{"compound": "a-In–Ga–Zn–O with cation ratio In:Ga:Zn = 4:2:3", "system": "Ga atom (bonded to 4 O; 3.26 Å from the defect) at an O vacancy (charge +2; the missing O was bonded to 2 In, 1 Ga and 1 Zn; nearest metals Zn at 2.0 Å, In at 2.2 Å, Ga at 2.3 Å, In at 2.6 Å and Zn at 3.1 Å)", "method": "DFT (r2SCAN)", "remark": "such values missed their lab check; a learned potential made the glass", "⁷¹Ga C_Q [MHz]": 20.5, "electric field gradient asymmetry parameter": 0.60}